Calculations on Cu$_4$Hf$_2$Se$_5$S in No. 6 with r2SCAN yield a V/N of 21.0 Å3/atom.
Calculations on Ba$_3$AsO in No. 221 with r2SCAN yield a V/N of 29.7 Å3/atom.